| crystal | symmetry | case | method | remark | result |
|---|---|---|---|---|---|
| AuCu5Sn6 intermetallic | P-3m1, no. 164 | uniaxial strain ∥ [0001]: -0.75% | optB86b-vdW | - | DOS within ~0.4 eV of EF 0.329 states/eV per atom |
| Y2InGa3N6 (yttrium indium gallium nitride) | P31m, no. 157 | - | HSE06@PBE | - | calculated smallest valence-to-conduction band gap at the same k-point 2.409 eV |
| Ni3SeO6 | R3, no. 146 | constrained to the Ni3TeO6 lattice | PBE0 | - | magnetic moment per atom 0.2 μ_B/atom |
| RbKDy2S4 (rubidium potassium dysprosium sulfide) | C2/m, no. 12 | - | SevenNet-0 (machine-learned potential) | - | V/N 27 Å^3/atom |
| ordered Zr0.5Ti0.5O2 | P21212, no. 18 | - | DFT (PBE) | - | V/N 12 Å^3/atom |
| HfW2MoSi4 (hafnium tungsten molybdenum silicide) | Pmmm, no. 47 | at 10 GPa | DFT (PBEsol) | - | DOS within ~0.2 eV of EF 0.523 states/eV per atom |
| HfTiMoS6 (hafnium titanium molybdenum sulfide) | - | two-dimensional (2D) nanosheet | DFT (PBE) | - | magnetic moment per atom 0.2 μ_B/atom |
| PdAs6H12O4 | C2/m, no. 12 | - | rev-vdW-DF2 | doubtful | hole conductivity effective mass (directional harmonic mean) 1.932 m_0 |
| In5AlP4As2 | P3m1, no. 156 | -3% biaxial strain in (0001), no Poisson relaxation | r2SCAN meta-GGA | - | mean nearest-neighbor separation 2.476 angstrom; shortest Al–neighbor distance in the first coordination shell 2.344 angstrom; largest Al–ligand distance in the first coordination shell 2.457 angstrom |
| In2GaAlO6 (indium gallium aluminum oxide) | Cm, no. 8 | +2% (001) biaxial strain | r2SCAN meta-GGA | - | lattice parameter a 12.38 angstrom; lattice constant b 3.186 angstrom; lattice parameter c 6.319 angstrom; ρ 5.881 g cm⁻³; mean nearest-neighbor separation 1.948 angstrom; shortest In–neighbor distance in the first coordination shell 2.008 angstrom |
| Ga7P4As3 | R3, no. 146 | -0.5% (0001) biaxial strain | HSE06@PBE | - | calculated smallest valence-to-conduction band gap at the same k-point 2.177 eV |
| LaNdO3 (lanthanum neodymium oxide) | P3m1, no. 156 | +1.6% biaxial strain in (0001), no Poisson relaxation | SevenNet-l3i5 (machine-learned potential) | - | strain energy 7.933 meV atom⁻¹; mean in-plane stress σ∥ (positive = tensile) 4.739 GPa |
| FeNbO2Se2 | P2/m, no. 10 | AFM stacking of FM (010) layers | rev-vdW-DF2 | - | magnetic moment per atom 0.0 μ_B/atom |
| ZrVAl | Amm2 | - | DFT (PBE) | - | lattice parameter a 8.749 angstrom; lattice constant b 5.262 angstrom; lattice parameter c 9.043 angstrom |
| SiGe2N4 | P21/m | +3% shear strain between [001] and [010] | HSE06@PBE | - | calculated smallest valence-to-conduction band gap at the same k-point 4.177 eV |
| Bi2LuAlO6 (bismuth lutetium aluminum oxide) | P4/mmm, no. 123 | - | MACE-MPA-0 (machine-learned potential) | - | lowest zone-center optical phonon frequency (negative if imaginary) -249.3 cm^-1 |